Cr-Mn-Pt-Ga compound CrMnPtGa (space group F$\bar{4}$3m) by DFT (r2SCAN) → magnitude of the Cr spin magnetic moment with spin-orbit coupling 3.13 Bohr magnetons, magnitude of the Mn spin magnetic moment with spin-orbit coupling 3.92 Bohr magnetons, magnitude of the Pt spin magnetic moment with spin-orbit coupling 0.18 Bohr magnetons, total spin moment (SOC included) 0.99 μB per formula unit
Mn-Au-Zn compound MnAu$_{4}$Zn (space group C2/m) by DFT (r2SCAN) → magnitude of the Mn spin magnetic moment with spin-orbit coupling 4.14 Bohr magnetons
PaRb$_{2}$I$_{4}$Br$_{2}$ (space group C2/m) by r²SCAN+rVV10 → magnitude of the Pa spin magnetic moment with spin-orbit coupling 0.90 Bohr magnetons
Sn2VI6 (space group C2/m) by r²SCAN+U+rVV10 → magnitude of the V spin magnetic moment with spin-orbit coupling 2.71 Bohr magnetons, total spin moment (SOC included) 3.00 μB per formula unit
Y2NiIr3Si4 (space group P-4m2) by DFT (r2SCAN) → magnitude of the Ni spin magnetic moment with spin-orbit coupling 0.34 Bohr magnetons, total spin moment (SOC included) 0.46 μB per formula unit
LiPbCrCl$_{6}$ (lithium lead chromium chloride) (space group P$\bar{3}$1c) by r²SCAN+U → magnitude of the Cr spin magnetic moment with spin-orbit coupling 2.75 Bohr magnetons
UFeAs (uranium iron arsenide) (space group C2/m) by DFT (r2SCAN) → magnitude of the Fe spin magnetic moment with spin-orbit coupling 0.34 Bohr magnetons
Cs$_{4}$Sc$_{3}$NpSe$_{8}$ (cesium scandium neptunium selenide) (space group R$\bar{3}$m) by r²SCAN+rVV10 → magnitude of the Np spin magnetic moment with spin-orbit coupling 3.52 Bohr magnetons, total spin moment (SOC included) 3.87 μB per formula unit
Zr-Co-Ir-Zn compound ZrCoIrZn (space group F$\bar{4}$3m) by DFT (r2SCAN) → magnitude of the Co spin magnetic moment with spin-orbit coupling 1.35 Bohr magnetons
W-Mo-Cr compound W$_{2}$MoCr (space group P4/mmm) by DFT (r2SCAN) → magnitude of the Cr spin magnetic moment with spin-orbit coupling 0.17 Bohr magnetons, total spin moment (SOC included) 0.10 μB per formula unit
FePt3Ga (space group C2/c) by DFT (r2SCAN) → magnitude of the Fe spin magnetic moment with spin-orbit coupling 3.37 Bohr magnetons, magnitude of the Pt spin magnetic moment with spin-orbit coupling 0.20 Bohr magnetons, total spin moment (SOC included) 3.87 μB per formula unit
RbNa2PuBr6 (space group R3) by r²SCAN+rVV10 → magnitude of the Pu spin magnetic moment with spin-orbit coupling 4.64 Bohr magnetons, total spin moment (SOC included) 4.86 μB per formula unit
Ni-Rh-Ir compound NiRh$_{4}$Ir$_{4}$ (space group I4/mmm) by DFT (r2SCAN) → magnitude of the Ni spin magnetic moment with spin-orbit coupling 0.36 Bohr magnetons
Sc-Hg-Tl compound Sc$_{2}$HgTl (space group Fm$\bar{3}$m) by DFT (r2SCAN) → magnitude of the Sc spin magnetic moment with spin-orbit coupling 0.28 Bohr magnetons, total spin moment (SOC included) 0.82 μB per formula unit
RbCeSn2Br8 (space group P-1) by r²SCAN+U → magnitude of the Ce spin magnetic moment with spin-orbit coupling 1.00 Bohr magnetons, total spin moment (SOC included) 0.99 μB per formula unit
LiBiCu$_{2}$O$_{4}$ (lithium bismuth copper oxide) (space group P4/nmm) by DFT (r2SCAN) → magnitude of the Cu spin magnetic moment with spin-orbit coupling 0.58 Bohr magnetons